Calculated properties

Formula	Symmetry	Case	Method	Remark	Result
Hf2SSe3	Pmn21	sheet, 1 layer	r2SCAN+D3(BJ)	-	hole mass (harmonic mean over directions) 0.207 m_e
CdRbKCl₂Br₂	No. 63	-	r²SCAN	-	volume 32.6 Å³/atom
indium gallium aluminum phosphide (InGa₂AlP₄)	No. 25	V_Al[0] center, vs. pure elements, 32 atoms/cell	MACE-MPA-0 (machine-learned potential)	-	formation energy 3.29 eV
Co3Ni2Cu5	P3m1	Fe substituting for Cu (site 1 of 5), 20% Fe	DFT-LDA	doubtful	density of states within about 0.4 eV of the Fermi level 0.885 states/eV per atom; spin polarisation near the Fermi level -22.01 %; net spin moment of the cell 1.999 μB; largest spin moment on one atom 2.336 μB